Computed values

When the band of the Hf-Cl stretch of Cl bonded to Hf (mixed with the torsion of OH bonded to Si; one mode per cell) at the reacting site after the step O-HfCl3* + O → O-HfOCl2* + Cl (earlier: HfCl4 binds at O-H and loses Cl as HCl) on α-cristobalite SiO₂(101) slab bearing 4.9 single silanols (≡Si-OH) per square nanometer of surface (1.6 nm² surface cell) is calculated with GGA-PBEsol (remark: the product may have lower forms), the average interatomic distance in the bonds that stretch is 2.371 angstrom.
When the Si-O pair (Si on Cu's site and interstitial O) in CuAl2 [I4/mcm] (θ phase structure, 96-site supercell) is calculated with r²SCAN (remark: not checked against measurements; the lone Si has another site of nearly the same energy), the Eb of the most stable configuration found (Eb > 0 for attraction) is 0.007 eV.
We ran r²SCAN on diffusion of interstitial Sb in niobium disilicide [P6₂22] and found that its μ(Sb) in the lowest-energy state is 0 Bohr magnetons, its defect relaxation volume in the ground state is 26.3 Å3, its shortest Sb-Nb distance in the lowest-energy state is 2.70 angstrom and its shortest Sb-Si distance in the lowest-energy state is 2.71 angstrom.
When a shorted ferroelectric capacitor with P4mm PbZr₀.₅Ti₀.₅O₃(001) meeting the terminal Co plane of CoAl(001) at both interfaces (16 cation planes thick, ending in (Zr,Ti)O2 below and PbO above, ordered alloy, CsCl-type CoAl strained to fit the film, abrupt single-domain model) is calculated with r2SCAN+rVV10 (remark: not checked against measurements), the electrode ε2 (lower principal value, matched to film, tensile +) is 0.1 % and the upper principal value of the electrode's lattice-mismatch strain when fitted to the film (positive if stretched) is 0.1 %.
When dissociation of adsorbed Si₃H₈ into adsorbed SiH₃SiH₂ and SiH₃ on the Si-terminated (111) surface of C54 TiSi₂ carrying 4.4 CH₃CH(CH₃)O per nm² (supercell area of 1.36 nm²) is calculated with RPBE//rev-vdW-DF2 (remark: the layer has a lower arrangement that the search missed; the saddle has no imaginary mode on a rigid slab; the surface itself rearranges; counts from the reactant's rearranged layer; the top may be too high, as its layer is in a higher form than the reactant's; the search may have missed a lower arrangement of the layer; it binds differently on the clean surface), the transition-state destabilization relative to the clean surface, both energies referenced to the gas (positive = less stable) is 3.38 eV.
When N on O's site next to a vacancy of Ga in beta-Ga2O3 [C2/m] (on the Ga site with 4 O neighbours at a mean 1.84 Å and the O site with 3 Ga neighbours at a mean 1.87 Å, net spin 0 μB at charge -2 and 1 μB at charge -3) is calculated with HISS (remark: one charge is never the lowest (negative U); a lower electronic state was found; the pair isn't bound at some charges; one vibration describes it poorly; such values missed their lab check), the mean number of phonons emitted (Huang–Rhys factor) on relaxing in charge state -2 from the charge -3 geometry is 37, the effective vibrational energy ħΩ of the charge -2 state along the -2/-3 configuration coordinate is 67 meV and the effective vibrational energy ħΩ of the charge -3 state along the -2/-3 configuration coordinate is 34 meV.
We ran r2SCAN ΔSCF on r2SCAN+rVV10 geometries on a Ti atom (in Cl2Ti; bonded to 2 Cl, and to 4 O of the surface) of the adsorbed product of the step TiCl3* → TiCl2* + Cl* (earlier: TiCl4 dissociates at its bond to Cl) on bare wurtzite ZnO(10-10) (coverage 0.75 per nm²) (remark: not checked against measurements; the product may have lower forms; less sure for a transition metal in a compound) and found that its initial-state component of the Ti 2p3/2 binding energy shift with respect to Ti coordinated by 4 Cl atoms in gaseous TiCl₄ is -0.59 eV.
When polar orthorhombic (Pca21) HfO₂ ((101) thin film under +3% biaxial strain) is calculated with r2SCAN+rVV10, the mean polar displacement of the anions from their fluorite sites is 0.248 angstrom.
When the removal of one surface atom as CCl2(g) on diamond(111), with one H on each top C atom, after replacing 4.6 H per nm² by Cl (0.88 nm² supercell) is calculated with rev-vdW-DF2//r2SCAN+rVV10 (remark: not checked against measurements; an upper bound), the energy of removal at the most favourable site found, using surface ligands where any are needed is 9.90 eV.
When interstitial indium near the interface between amorphous Al₂O₃ and the underlying amorphous InGaZn₄O₇ (within amorphous InGaZn₄O₇, 0.7 Å off interface 2, attached to 5 O in charge state q = +3, to 5 O in charge state q = +1) is calculated with TASK (remark: one site in one model; includes a wider rearrangement of the stack; the defect moves or rebonds away from this site; not converged with the cell's size; the same calculation in HSE06 missed its lab check), the effective correlation energy U_eff at charge state +2 is -0.34 eV.
We ran r2SCAN on r2SCAN+rVV10 geometries on one triplet O2 molecule in amorphous GeO₂ network (energetically preferred site in one glass model, centered 3.15 Å from the nearest atom of the unperturbed network, closest approach O–O at 3.05 Å) (remark: not checked against measurements; a learned potential made the glass; the search can miss sites where the gas takes an electron or reacts) and found that its E(host + dissolved gas) − E(host) − E(free gas) is -0.13 eV.
When the selenium vacancy at the (0001) I2 stacking fault in cadmium selenide [P6₃mc] (defect charge of 0) is calculated with r2SCAN (VASP), the ΔV_rel at a site remote from the fault plane is -35.1 Å3.